Computed values

When a pair of neutral Mg and Sb atoms in vacuum (most stable electronic state found, E = 0 for the dissociated atoms) is calculated with scalar-relativistic r2SCAN (remark: not checked against measurements), the interaction energy at a separation of 0.2 Å is 10861.9 eV, the interaction energy at a separation of 0.25 Å is 6692.3 eV, the interaction energy at a separation of 0.3 Å is 4445.5 eV, the interaction energy at a separation of 0.35 Å is 3102.2 eV, the interaction energy at a separation of 0.45 Å is 1585.7 eV and the interaction energy at a separation of 0.5 Å is 1168.8 eV.
We ran scalar-relativistic PBE0 on a pair of neutral C and Mn atoms in vacuum (most stable electronic state found, E = 0 for the dissociated atoms) (remark: not checked against measurements) and found that its interaction energy at a separation of 0.35 Å is 883.0 eV, its interaction energy at a separation of 0.4 Å is 633.4 eV, its interaction energy at a separation of 0.45 Å is 464.2 eV, its interaction energy at a separation of 0.5 Å is 340.9 eV, its interaction energy at a separation of 0.6 Å is 182.5 eV and its interaction energy at a separation of 0.7 Å is 98.80 eV.
We ran scalar-relativistic r2SCAN on a pair of neutral Se and W atoms in vacuum (most stable electronic state found, E = 0 for the dissociated atoms) (remark: not checked against measurements; lacks spin-orbit coupling, which matters here) and found that its interaction energy at a separation of 1 Å is 195.0 eV, its interaction energy at a separation of 1.1 Å is 124.2 eV, its interaction energy at a separation of 1.2 Å is 79.98 eV, its interaction energy at a separation of 1.3 Å is 50.91 eV, its interaction energy at a separation of 1.4 Å is 30.97 eV and its interaction energy at a separation of 1.5 Å is 17.92 eV.
When a pair of neutral I and Lu atoms in vacuum (most stable electronic state found, E = 0 for the dissociated atoms) is calculated with scalar-relativistic CCSD(T) (remark: not checked against measurements), the interaction energy at a separation of 1.2 Å is 131.1 eV, the interaction energy at a separation of 1.3 Å is 88.73 eV, the interaction energy at a separation of 1.4 Å is 61.05 eV, the interaction energy at a separation of 1.5 Å is 42.20 eV, the interaction energy at a separation of 1.6 Å is 28.41 eV and the interaction energy at a separation of 1.8 Å is 11.45 eV.
We ran scalar-relativistic r2SCAN on a pair of neutral N and As atoms in vacuum (most stable electronic state found, E = 0 for the dissociated atoms) (remark: not checked against measurements) and found that its interaction energy at a separation of 0.125 Å is 10919.4 eV, its interaction energy at a separation of 0.15 Å is 7858.1 eV, its interaction energy at a separation of 0.2 Å is 4478.2 eV, its interaction energy at a separation of 0.25 Å is 2833.2 eV, its interaction energy at a separation of 0.3 Å is 1929.1 eV and its interaction energy at a separation of 0.35 Å is 1324.8 eV.
We ran scalar-relativistic Hartree-Fock on a pair of neutral Mn and Hg atoms in vacuum (most stable electronic state found, E = 0 for the dissociated atoms) (remark: not checked against measurements) and found that its interaction energy at a separation of 1.3 Å is 56.85 eV, its interaction energy at a separation of 1.4 Å is 39.14 eV, its interaction energy at a separation of 1.5 Å is 26.84 eV, its interaction energy at a separation of 1.6 Å is 18.59 eV, its interaction energy at a separation of 1.8 Å is 9.180 eV and its interaction energy at a separation of 2 Å is 4.739 eV.
We ran scalar-relativistic MP2 on a pair of neutral Rb and Ta atoms in vacuum (most stable electronic state found, E = 0 for the dissociated atoms) (remark: not checked against measurements; lacks spin-orbit coupling, which matters here) and found that its interaction energy at a separation of 1.8 Å is 8.682 eV, its interaction energy at a separation of 2.4 Å is 0.925 eV, its interaction energy at a separation of 2.6 Å is 0.225 eV and its interaction energy at a separation of 2.8 Å is -0.209 eV.
We ran scalar-relativistic Hartree-Fock on a pair of neutral Ga and Rb atoms in vacuum (most stable electronic state found, E = 0 for the dissociated atoms) (remark: not checked against measurements) and found that its interaction energy at a separation of 0.6 Å is 1049.9 eV, its interaction energy at a separation of 0.7 Å is 581.4 eV, its interaction energy at a separation of 0.8 Å is 339.3 eV, its interaction energy at a separation of 0.9 Å is 210.8 eV, its interaction energy at a separation of 1 Å is 137.7 eV and its interaction energy at a separation of 1.1 Å is 92.92 eV.
We ran scalar-relativistic MP2 on an isolated pair of neutral Zn and Xe atoms (lowest electronic state found, relative to the separate atoms) (remark: not checked against measurements) and found that its interaction energy at a separation of 1.6 Å is 17.26 eV, its interaction energy at a separation of 1.8 Å is 8.868 eV, its interaction energy at a separation of 2 Å is 4.821 eV, its interaction energy at a separation of 2.2 Å is 2.756 eV, its interaction energy at a separation of 2.4 Å is 1.621 eV and its interaction energy at a separation of 2.6 Å is 0.957 eV.
We ran scalar-relativistic r2SCAN on an isolated pair of neutral H and Mn atoms (lowest electronic state found, relative to the separate atoms) (remark: not checked against measurements) and found that its interaction energy at a separation of 0.05 Å is 5046.9 eV, its interaction energy at a separation of 0.07 Å is 3203.3 eV, its interaction energy at a separation of 0.1 Å is 1902.4 eV, its interaction energy at a separation of 0.125 Å is 1346.0 eV, its interaction energy at a separation of 0.15 Å is 1002.5 eV and its interaction energy at a separation of 0.2 Å is 608.5 eV.
When an isolated pair of neutral He and Ga atoms (lowest electronic state found, relative to the separate atoms) is calculated with scalar-relativistic PBE0 (remark: not checked against measurements), the interaction energy at a separation of 2.2 Å is 0.206 eV, the interaction energy at a separation of 2.4 Å is 0.099 eV, the interaction energy at a separation of 2.6 Å is 0.043 eV and the interaction energy at a separation of 2.8 Å is 0.015 eV.
When an isolated pair of neutral F and Se atoms (lowest electronic state found, relative to the separate atoms) is calculated with scalar-relativistic LDA (remark: not checked against measurements), the interaction energy at a separation of 0.45 Å is 841.6 eV, the interaction energy at a separation of 0.5 Å is 618.5 eV, the interaction energy at a separation of 0.6 Å is 356.0 eV, the interaction energy at a separation of 0.7 Å is 212.1 eV, the interaction energy at a separation of 0.8 Å is 122.7 eV and the interaction energy at a separation of 0.9 Å is 68.59 eV.